{"compound": "Ga4PAsSb2", "space_group": "R3m", "system": "at 6 GPa", "method": "SevenNet-l3i5 (machine-learned potential)", "volume per atom [Å3/atom]": 23}
{"compound": "Mn", "space_group": "R-3m", "system": "at 15 GPa", "method": "DFT-PBEsol", "remark": "without LO-TO splitting", "highest phonon wavenumber at q = 0 (without LO–TO splitting) [cm-1]": 324}
{"compound": "Na2Pd3O4", "space_group": "Immm", "system": "+2% uniaxial strain along [001]", "method": "DD-RSH-CAM", "calculated Eg (direct) [eV]": 2.885}
{"compound": "Ni3AgN", "space_group": "Pm-3m", "system": "-3% biaxial strain in the (001) plane", "method": "DFT-HSE06", "calculated energy band gap [eV]": 0.0}
{"compound": "CrPd4", "space_group": "I4/m", "method": "DFT-HSE06", "remark": "not the ground state", "E_form [eV/atom]": -0.2}
{"compound": "LaNbSi3", "space_group": "P63/mmc", "method": "DFT-PBEsol", "volume per atom [Å3/atom]": 19}
{"compound": "Sc6Si2GeSe3", "space_group": "C2/m", "method": "PET-OMat-S (machine-learned potential)", "E_form [eV/atom]": -1.2}
{"compound": "HfPtPd2", "space_group": "P4/mmm", "method": "DFT-PBEsol", "elastic stiffness c13 [GPa]": 163.7, "elastic stiffness c33 [GPa]": 324.1, "elastic stiffness c44 [GPa]": 121.4, "Drude ħω_p (rms average over x, y and z) [eV]": 2.467, "intraband plasma energy for polarisation parallel to the basal plane [eV]": 2.471, "intraband plasma energy for polarisation parallel to the c axis [eV]": 2.458}
{"compound": "RbAgTe", "space_group": "P-6m2", "method": "PET-OMAD-S (machine-learned potential)", "isotropic shear modulus μ (Hill approximation) [GPa]": 14.05, "E_VRH [GPa]": 35.51, "elastic stiffness c11 [GPa]": 67.58, "elastic stiffness c12 [GPa]": 29.69, "elastic stiffness c13 [GPa]": 8.58, "elastic stiffness c33 [GPa]": 27.64}
{"compound": "BeHg3Te4", "space_group": "P-43m", "method": "DFT-HSE06", "calculated Eg (direct) [eV]": 0.878}
{"compound": "CoCu5", "space_group": "P4/mmm", "system": "+0.75% uniaxial strain along [001]", "method": "PET-OMat-S (machine-learned potential)", "volume per atom [Å3/atom]": 12}
{"compound": "Au2PdInSb", "space_group": "P3m1", "method": "r2SCAN+SOC", "electronic density of states near the Fermi level (within about 0.2 eV) [states/eV per atom]": 0.406}
{"compound": "NiCu2", "space_group": "I4/mmm", "method": "DFT-r2SCAN", "lowest zone-centre optic mode frequency (negative when imaginary) [cm-1]": 162.9}
{"compound": "layered LiMoO2", "space_group": "R-3m", "system": "at 4 GPa", "method": "WC", "electronic density of states near the Fermi level (within about 0.2 eV) [states/eV per atom]": 0.239, "mean carrier speed at the Fermi energy [10⁵ m/s]": 6.622}
{"compound": "CaCdSe2", "space_group": "R-3m", "method": "DFT-r2SCAN", "volume per atom [Å3/atom]": 25}
{"compound": "SnSiO4", "space_group": "P2/c", "method": "DFT-PBEsol", "bulk modulus B0 [GPa]": 237}
{"compound": "Cs2Sn2Cl5I", "space_group": "Amm2", "system": "+2% biaxial strain in the (001) plane, other dimensions held", "method": "MACE-MPA-0 (machine-learned potential)", "strain-induced change in total energy [meV/atom]": 4.043, "half-trace of the in-plane stress tensor (compression negative) [GPa]": 0.792}
{"compound": "AuCuCoSn", "space_group": "P3m1", "system": "at 5 GPa", "method": "vdW-DF3-opt1", "volume per atom [Å3/atom]": 16}
{"compound": "CoWN2", "space_group": "P63mc", "method": "PBEsol+SOC", "remark": "not the ground state", "net magnetic moment μ [μB per atom]": 0.6}
{"compound": "Pb3SnSTe3", "space_group": "R3m", "method": "PET-MAD-S 1.6 (machine-learned potential)", "volume per atom [Å3/atom]": 32}
{"compound": "Ni3In2Ge", "space_group": "P6/mmm", "method": "DFT (LDA)", "remark": "without LO-TO splitting", "highest phonon wavenumber at q = 0 (without LO–TO splitting) [cm-1]": 315}
{"compound": "Zn4InHg3Al4", "space_group": "I4mm", "method": "DFT-r2SCAN", "remark": "doubtful", "electronic density of states near the Fermi level (within about 0.4 eV) [states/eV per atom]": 0.300}
{"compound": "Pb5Ge2S5Se2", "space_group": "R3m", "method": "MACE-MPA-0 (machine-learned potential)", "remark": "without LO-TO splitting", "highest phonon wavenumber at q = 0 (without LO–TO splitting) [cm-1]": 260}
{"compound": "TiIr2Sn", "space_group": "I4/mmm", "method": "DFT-r2SCAN", "theoretical density [g/cm^3]": 14.55, "⟨dNN⟩ [Å]": 2.774, "average distance from Ir to its 12 nearest neighbors [Å]": 2.817}
{"compound": "HfV2WO10", "space_group": "P4", "method": "DFT-HSE06", "lattice parameter along the a axis [Å]": 6.842, "c [Å]": 4.020, "theoretical density [g/cm^3]": 5.509, "⟨dNN⟩ [Å]": 1.736}
{"compound": "Cd4Co", "space_group": "I4/m", "method": "SevenNet-l3i5 (machine-learned potential)", "volume per atom [Å3/atom]": 20}
{"compound": "RbPbIrH6", "space_group": "P3m1", "system": "on the lattice of KPbIrH6", "method": "DFT-r2SCAN", "calculated energy band gap [eV]": 2.3}
{"compound": "Sn2HfF8", "space_group": "C2/m", "method": "rVV10", "volume per atom [Å3/atom]": 17}
{"compound": "GeSi3C3Sn", "space_group": "Amm2", "method": "vdW-DF-cx", "electronic density of states near the Fermi level (within about 0.2 eV) [states/eV per atom]": 0.092}
{"compound": "CaLiBi", "space_group": "I4/mmm", "method": "DFT-PBEsol", "remark": "without LO-TO splitting", "highest phonon wavenumber at q = 0 (without LO–TO splitting) [cm-1]": 295}
{"compound": "BeCd3Se2Te2", "space_group": "C2", "method": "DFT-PBEsol", "electron band mass [m0]": 0.10}
{"compound": "BaMg2AgSi", "space_group": "I4mm", "method": "DFT-r2SCAN", "volume per atom [Å3/atom]": 25}